{"formula": "corundum (Al2O3)", "case": "complex formed by a Zr-for-Al substitution and a Mg-for-Al substitution (Zr_Al–Mg_Al), charge 0, atom: Mg with 6 O at 1.90 to 2.13 Å, part of the defect", "xc": "HSE06 ΔSCF on r2SCAN geometries", "remark": "such values missed their lab check, which had only other elements; the frozen core may make Mg's shifts 10 to 20% too large", "Mg 2p core-level binding energy shift relative to substitutional Mg on the Al site in charge state -1 [eV]": 0.57}